Relaxed structures from a DFT study of interstitial N at the 90° Shockley partial in C (Fd-3m)

They can include metastable forms and reference structures, such as a clean host or a free molecule. Learned potentials proposed many of the starting structures, and made any amorphous part.

The defect in the dipole's cell (C576N, charge -1), relaxed in r2SCAN:
577
Lattice="12.3639 -12.4029 0.0097 13.8274 12.4029 -0.0127 0 0 10.0687" pbc="T T T"
C 12.948 -10.567 0.013
C 14.352 -10.036 0.015
C 14.288 -8.491 0.011
C 11.387 -7.979 0.008
C 15.707 -7.96 0.008
C 6.92 -6.475 0.014
C 11.353 -6.431 0.008
C 15.69 -6.435 0.007
C 8.4 -5.929 0.005
C 12.805 -5.92 0.008
C 12.819 -4.377 0.007
C 17.139 -4.414 0.006
C 5.4 -3.854 0.004
C 14.28 -3.873 0.005
C 18.583 -3.929 0.017
C 9.896 -3.842 0.005
C 18.61 -2.409 0.025
C 22.819 -2.406 0.004
C 9.955 -2.288 0.008
C 14.342 -2.332 0.002
C 2.362 -1.816 0.016
C 11.47 -1.789 0.006
C 2.202 -0.248 0.033
C 11.619 -0.243 0.016
C 0.718 0.265 0.016
C 4.983 0.316 0.046
C 13.101 0.26 0.002
C 13.238 1.807 0.004
C 4.839 1.893 0.007
C 8.994 1.932 0.018
C 19.122 2.208 0.017
C 14.72 2.312 -0.002
C 10.425 2.38 0.006
C 19.242 3.792 0.025
C 10.481 3.907 0.005
C 14.802 3.859 0.001
C 20.771 4.333 0.014
C 11.926 4.4 0.003
C 16.288 4.362 0.002
C 11.95 5.933 0.003
C 16.311 5.92 0.001
C 7.637 5.952 -0.002
C 9.077 6.444 0.011
C 13.395 6.444 0
C 17.785 6.438 0.004
C 9.071 7.955 0.024
C 13.379 7.986 -0.001
C 17.765 8.005 -0.001
C 10.497 8.474 -0.002
C 14.819 8.507 -0.001
C 14.757 10.053 -0.001
C 11.853 10.551 -0.007
C 20.049 -1.939 0.111
C 8.771 0.449 0.174
C 20.345 -0.463 0.405
C 7.272 0.458 0.843
C 21.869 -0.401 1.106
C 6.947 1.946 1.139
C 7.661 -3.818 1.234
C 7.671 -2.236 1.204
C 9.259 -1.741 1.25
C 17.999 -0.387 1.231
C 15.268 0.236 1.24
C 8.325 2.478 1.249
C 5.484 4.461 1.231
C 10.806 -10.579 1.27
C 12.211 -10.048 1.272
C 12.129 -8.498 1.271
C 16.43 -8.469 1.262
C 9.195 -7.991 1.27
C 13.557 -7.978 1.27
C 9.155 -6.436 1.266
C 13.531 -6.438 1.268
C 17.842 -6.437 1.255
C 19.283 -5.952 1.265
C 6.178 -5.95 1.27
C 10.617 -5.912 1.268
C 14.971 -5.926 1.266
C 19.286 -4.453 1.276
C 6.168 -4.355 1.26
C 10.623 -4.36 1.267
C 14.984 -4.396 1.265
C 20.716 -3.959 1.313
C 12.102 -3.856 1.267
C 16.428 -3.904 1.263
C 20.71 -2.461 1.347
C 16.474 -2.378 1.26
C 3.13 -2.323 1.276
C 12.165 -2.312 1.268
C 17.905 -1.913 1.265
C 22.113 -1.924 1.26
C 4.59 -1.764 1.284
C 13.65 -1.809 1.262
C 13.781 -0.264 1.255
C 4.44 -0.201 1.344
C 9.511 -0.189 1.312
C 24.76 0.25 1.251
C 2.898 0.291 1.305
C 10.965 0.283 1.283
N 20.859 1.465 1.338
C 19.568 1.585 1.333
C 11.093 1.834 1.269
C 15.416 1.783 1.254
C 2.724 1.855 1.269
C 12.554 2.331 1.265
C 16.924 2.27 1.255
C 21.847 2.321 1.264
C 4.108 2.404 1.26
C 17.009 3.83 1.26
C 12.627 3.875 1.262
C 21.575 3.853 1.262
C 8.345 3.964 1.258
C 18.512 4.331 1.273
C 9.781 4.431 1.262
C 14.092 4.381 1.261
C 9.796 5.943 1.267
C 14.119 5.927 1.26
C 18.527 5.916 1.264
C 11.232 6.448 1.262
C 15.58 6.441 1.259
C 11.22 7.975 1.261
C 15.563 7.994 1.258
C 12.646 8.498 1.257
C 17.019 8.525 1.259
C 12.59 10.038 1.253
C 14.005 10.569 1.255
C 13.865 12.139 1.255
C 19.369 0.073 1.449
C 7.369 -0.159 2.317
C 6.208 2.472 2.436
C 12.951 -10.566 2.536
C 14.354 -10.034 2.537
C 9.952 -8.511 2.536
C 14.288 -8.492 2.53
C 11.387 -7.981 2.532
C 15.707 -7.967 2.526
C 6.919 -6.478 2.526
C 11.353 -6.433 2.528
C 15.689 -6.442 2.524
C 8.398 -5.927 2.52
C 12.805 -5.921 2.527
C 17.123 -5.938 2.518
C 12.819 -4.378 2.526
C 17.13 -4.43 2.523
C 8.395 -4.343 2.512
C 18.568 -3.964 2.527
C 14.278 -3.874 2.524
C 5.432 -3.825 2.523
C 9.891 -3.836 2.526
C 18.575 -2.483 2.536
C 22.823 -2.392 2.523
C 9.939 -2.278 2.531
C 14.339 -2.335 2.522
C 5.39 -2.224 2.515
C 2.354 -1.818 2.53
C 11.464 -1.785 2.532
C 15.795 -1.843 2.518
C 7.018 -1.701 2.451
C 15.907 -0.294 2.509
C 24.06 -0.288 2.491
C 2.196 -0.247 2.54
C 11.613 -0.242 2.547
C 17.346 0.166 2.484
C 22.553 0.223 2.45
C 0.723 0.265 2.524
C 13.104 0.261 2.531
C 13.24 1.807 2.524
C 22.516 1.807 2.529
C 4.814 1.942 2.526
C 8.963 1.881 2.517
C 14.724 2.311 2.521
C 10.41 2.357 2.524
C 19.236 3.788 2.538
C 10.473 3.896 2.521
C 14.804 3.859 2.519
C 6.204 3.968 2.473
C 20.772 4.326 2.517
C 11.923 4.394 2.521
C 16.29 4.363 2.52
C 7.632 4.458 2.509
C 11.947 5.929 2.52
C 16.314 5.923 2.518
C 7.637 5.959 2.52
C 9.079 6.445 2.53
C 13.394 6.442 2.518
C 17.792 6.444 2.519
C 9.075 7.951 2.544
C 13.378 7.984 2.516
C 17.776 8.021 2.515
C 10.497 8.478 2.524
C 14.817 8.505 2.516
C 14.754 10.051 2.514
C 11.855 10.553 2.509
C 10.079 -10.066 2.559
C 19.957 -1.942 2.641
C 8.819 0.318 2.553
C 17.576 1.734 2.56
C 19.1 2.207 2.593
C 5.033 0.445 2.699
C 19.601 -0.463 2.927
C 6.521 0.453 3.377
C 18.113 -0.458 3.618
C 21.951 -0.295 3.723
C 6.851 1.934 3.671
C 10.802 -10.581 3.801
C 12.21 -10.05 3.804
C 12.127 -8.501 3.793
C 16.429 -8.463 3.789
C 9.175 -8.006 3.787
C 13.556 -7.979 3.79
C 9.143 -6.443 3.782
C 13.53 -6.439 3.787
C 17.845 -6.436 3.775
C 6.178 -5.949 3.784
C 10.611 -5.919 3.785
C 14.97 -5.927 3.784
C 19.284 -5.945 3.787
C 6.168 -4.358 3.779
C 10.62 -4.364 3.784
C 14.985 -4.398 3.783
C 19.288 -4.442 3.795
C 12.102 -3.859 3.784
C 16.429 -3.906 3.781
C 20.722 -3.948 3.816
C 7.656 -3.819 3.77
C 16.475 -2.384 3.781
C 20.709 -2.44 3.846
C 3.12 -2.332 3.782
C 12.167 -2.315 3.785
C 7.664 -2.233 3.752
C 17.905 -1.938 3.77
C 22.087 -1.877 3.77
C 4.558 -1.765 3.78
C 13.652 -1.809 3.782
C 9.22 -1.741 3.809
C 13.784 -0.263 3.786
C 4.291 -0.194 3.842
C 15.26 0.238 3.775
C 2.848 0.286 3.808
C 10.915 0.29 3.819
C 24.757 0.25 3.761
C 20.118 1.716 3.816
C 11.084 1.835 3.789
C 15.408 1.787 3.789
C 2.72 1.859 3.789
C 12.551 2.33 3.782
C 16.908 2.28 3.79
C 21.614 2.302 3.763
C 4.108 2.42 3.788
C 8.29 2.397 3.759
C 17.007 3.837 3.782
C 21.536 3.845 3.776
C 8.328 3.927 3.767
C 12.626 3.875 3.78
C 18.516 4.34 3.787
C 9.772 4.413 3.779
C 14.093 4.38 3.779
C 5.487 4.457 3.752
C 9.79 5.934 3.783
C 14.119 5.926 3.777
C 18.527 5.919 3.78
C 11.231 6.44 3.778
C 15.58 6.439 3.777
C 11.22 7.967 3.776
C 15.561 7.991 3.774
C 12.646 8.496 3.774
C 17.015 8.52 3.773
C 12.592 10.039 3.77
C 14.008 10.569 3.772
C 13.871 12.139 3.767
C 9.364 -0.194 3.858
C 20.484 0.191 3.947
C 6.429 -0.179 4.831
C 9.921 -8.521 5.048
C 14.289 -8.49 5.049
C 11.373 -7.99 5.048
C 15.708 -7.959 5.045
C 6.919 -6.47 5.045
C 11.344 -6.438 5.045
C 15.692 -6.433 5.043
C 8.395 -5.93 5.038
C 12.802 -5.923 5.045
C 17.131 -5.926 5.036
C 8.399 -4.352 5.028
C 12.817 -4.379 5.043
C 17.144 -4.408 5.041
C 5.4 -3.853 5.038
C 14.281 -3.872 5.042
C 9.894 -3.843 5.04
C 22.819 -2.408 5.031
C 5.342 -2.296 5.029
C 9.954 -2.289 5.043
C 14.345 -2.33 5.04
C 11.469 -1.79 5.042
C 15.815 -1.836 5.033
C 6.795 -1.727 4.963
C 15.976 -0.292 5.004
C 24.089 -0.28 5.014
C 17.529 0.188 4.963
C 22.635 0.201 4.976
C 13.1 0.26 5.04
C 17.674 1.735 5.01
C 13.237 1.807 5.043
C 22.376 1.768 5.034
C 4.84 1.893 5.042
C 14.72 2.312 5.041
C 23.826 2.333 5.04
C 10.423 2.38 5.041
C 6.211 2.452 4.968
C 19.264 3.807 5.044
C 10.48 3.907 5.039
C 14.804 3.86 5.039
C 6.2 3.958 5.001
C 20.759 4.345 5.036
C 7.631 4.448 5.023
C 11.926 4.4 5.038
C 16.292 4.363 5.039
C 11.95 5.933 5.037
C 16.313 5.92 5.037
C 7.637 5.952 5.032
C 9.077 6.444 5.045
C 13.395 6.445 5.036
C 17.786 6.438 5.037
C 13.379 7.986 5.034
C 17.766 8.005 5.033
C 10.497 8.473 5.03
C 14.819 8.507 5.034
C 14.757 10.053 5.034
C 11.852 10.55 5.024
C 12.947 -10.566 5.058
C 14.353 -10.036 5.057
C 18.59 -3.922 5.052
C 18.623 -2.394 5.059
C 20.067 -1.925 5.143
C 2.361 -1.815 5.052
C 2.202 -0.247 5.07
C 11.618 -0.244 5.052
C 0.718 0.265 5.055
C 4.984 0.316 5.081
C 8.994 1.932 5.052
C 19.255 2.226 5.057
C 9.071 7.955 5.057
C 8.771 0.449 5.208
C 20.393 -0.445 5.428
C 7.272 0.458 5.877
C 21.89 -0.434 6.119
C 7.671 -2.235 6.238
C 6.947 1.946 6.174
C 10.759 -10.583 6.305
C 12.189 -10.049 6.308
C 12.118 -8.502 6.305
C 16.432 -8.468 6.296
C 9.154 -8.027 6.305
C 13.553 -7.979 6.305
C 9.131 -6.452 6.3
C 13.529 -6.438 6.302
C 17.843 -6.436 6.289
C 19.284 -5.951 6.299
C 6.179 -5.945 6.304
C 10.605 -5.926 6.303
C 14.973 -5.923 6.3
C 19.288 -4.451 6.31
C 6.168 -4.353 6.294
C 10.616 -4.366 6.301
C 14.99 -4.39 6.299
C 20.717 -3.959 6.346
C 12.099 -3.86 6.302
C 16.44 -3.892 6.298
C 7.66 -3.817 6.269
C 16.497 -2.356 6.295
C 3.13 -2.323 6.31
C 12.164 -2.313 6.302
C 17.947 -1.879 6.302
C 22.11 -1.931 6.293
C 4.59 -1.764 6.318
C 13.652 -1.808 6.297
C 9.258 -1.741 6.284
C 13.784 -0.264 6.29
C 18.085 -0.319 6.264
C 9.51 -0.189 6.346
C 15.279 0.239 6.274
C 24.74 0.25 6.285
C 2.9 0.292 6.34
C 10.964 0.283 6.318
C 11.091 1.835 6.304
C 15.43 1.783 6.288
C 2.728 1.856 6.304
C 21.541 2.223 6.304
C 12.551 2.332 6.3
C 16.964 2.272 6.289
C 4.111 2.404 6.294
C 8.325 2.478 6.283
C 17.023 3.832 6.294
C 21.495 3.815 6.296
C 12.627 3.876 6.297
C 8.345 3.964 6.292
C 18.526 4.333 6.307
C 9.781 4.431 6.297
C 14.093 4.382 6.295
C 5.485 4.462 6.265
C 9.796 5.943 6.301
C 14.119 5.928 6.295
C 18.53 5.918 6.298
C 11.232 6.448 6.296
C 15.581 6.442 6.294
C 11.219 7.976 6.295
C 15.563 7.994 6.293
C 12.644 8.499 6.292
C 17.019 8.525 6.293
C 12.586 10.04 6.287
C 14.001 10.57 6.29
C 13.857 12.14 6.291
C 20.711 -2.461 6.382
C 4.44 -0.201 6.379
C 19.894 1.697 6.367
C 19.542 0.161 6.496
C 7.369 -0.159 7.351
C 8.394 -4.342 7.546
C 5.39 -2.224 7.55
C 15.807 -1.835 7.549
C 7.018 -1.701 7.486
C 15.93 -0.286 7.535
C 24.036 -0.286 7.521
C 17.389 0.185 7.506
C 22.484 0.208 7.485
C 22.341 1.766 7.543
C 14.725 2.311 7.548
C 23.814 2.325 7.545
C 6.209 2.472 7.47
C 6.205 3.968 7.507
C 7.632 4.458 7.543
C 17.776 8.022 7.55
C 14.816 8.505 7.55
C 14.752 10.052 7.548
C 11.846 10.555 7.544
C 12.948 -10.565 7.562
C 14.353 -10.034 7.565
C 9.916 -8.526 7.561
C 14.288 -8.492 7.561
C 11.371 -7.993 7.561
C 15.708 -7.966 7.558
C 6.918 -6.471 7.563
C 11.343 -6.44 7.56
C 15.69 -6.44 7.557
C 8.393 -5.927 7.556
C 12.801 -5.924 7.559
C 17.124 -5.936 7.552
C 12.817 -4.38 7.558
C 17.135 -4.426 7.556
C 18.572 -3.959 7.561
C 14.281 -3.873 7.557
C 5.432 -3.824 7.558
C 9.889 -3.837 7.56
C 18.588 -2.474 7.57
C 22.817 -2.392 7.564
C 9.938 -2.278 7.564
C 14.344 -2.331 7.553
C 2.353 -1.818 7.563
C 11.463 -1.786 7.565
C 2.194 -0.247 7.573
C 11.612 -0.242 7.579
C 0.718 0.265 7.557
C 8.818 0.318 7.588
C 13.104 0.261 7.563
C 17.637 1.734 7.57
C 13.24 1.808 7.554
C 4.815 1.943 7.56
C 8.962 1.881 7.551
C 19.247 2.231 7.623
C 10.409 2.357 7.559
C 19.259 3.807 7.589
C 10.472 3.896 7.556
C 14.806 3.86 7.551
C 20.758 4.343 7.563
C 11.922 4.394 7.555
C 16.295 4.363 7.552
C 11.947 5.93 7.554
C 16.316 5.924 7.551
C 7.638 5.958 7.554
C 9.079 6.444 7.564
C 13.394 6.443 7.552
C 17.793 6.445 7.554
C 9.074 7.951 7.579
C 13.377 7.985 7.551
C 10.494 8.479 7.56
C 19.968 -1.939 7.68
C 5.034 0.445 7.733
C 19.642 -0.452 7.975
C 6.521 0.453 8.411
C 18.123 -0.452 8.648
C 6.851 1.934 8.705
C 10.793 -10.58 8.803
C 12.206 -10.051 8.809
C 12.125 -8.501 8.817
C 16.429 -8.463 8.822
C 9.173 -8.006 8.821
C 13.555 -7.979 8.819
C 9.142 -6.443 8.816
C 13.53 -6.439 8.818
C 17.844 -6.437 8.808
C 6.178 -5.949 8.822
C 10.611 -5.919 8.817
C 14.971 -5.927 8.816
C 19.284 -5.945 8.821
C 6.168 -4.357 8.815
C 10.62 -4.364 8.816
C 14.986 -4.397 8.815
C 19.287 -4.443 8.83
C 12.102 -3.859 8.817
C 16.43 -3.905 8.813
C 7.656 -3.819 8.804
C 16.478 -2.381 8.811
C 3.12 -2.332 8.816
C 12.168 -2.314 8.817
C 7.664 -2.232 8.786
C 17.911 -1.935 8.8
C 22.083 -1.877 8.822
C 4.558 -1.765 8.814
C 13.653 -1.809 8.812
C 9.22 -1.741 8.843
C 13.785 -0.263 8.813
C 21.936 -0.298 8.79
C 15.263 0.239 8.797
C 2.847 0.286 8.841
C 24.742 0.251 8.791
C 11.084 1.835 8.822
C 15.41 1.787 8.803
C 2.72 1.859 8.819
C 12.552 2.33 8.814
C 16.912 2.279 8.8
C 4.108 2.419 8.82
C 8.29 2.397 8.793
C 17.008 3.837 8.812
C 21.533 3.846 8.82
C 8.328 3.927 8.802
C 12.627 3.875 8.813
C 18.517 4.341 8.829
C 9.772 4.413 8.813
C 14.093 4.38 8.81
C 5.487 4.457 8.786
C 9.79 5.934 8.818
C 14.119 5.926 8.81
C 18.527 5.92 8.817
C 11.231 6.441 8.812
C 15.58 6.439 8.81
C 11.219 7.968 8.812
C 15.561 7.991 8.808
C 12.645 8.497 8.808
C 17.015 8.52 8.807
C 12.589 10.041 8.805
C 14.005 10.57 8.805
C 13.864 12.138 8.796
C 20.721 -3.95 8.852
C 20.706 -2.444 8.888
C 4.291 -0.194 8.875
C 9.364 -0.194 8.892
C 10.915 0.29 8.852
C 20.115 1.714 8.93
C 21.607 2.302 8.851
C 20.476 0.179 9.04
C 6.429 -0.179 9.865
C 10.077 -10.055 10.05
C 6.795 -1.727 9.997
C 15.961 -0.298 10.03
C 17.489 0.174 9.992
C 22.646 0.223 10.029
C 17.617 1.732 10.021
C 22.52 1.816 10.047
C 6.21 2.452 10.002
C 6.2 3.958 10.035
C 9.953 -8.506 10.073
C 17.128 -5.93 10.069
C 8.4 -4.352 10.062
C 5.342 -2.296 10.063
C 15.805 -1.842 10.063
C 24.088 -0.281 10.056
C 7.631 4.448 10.058
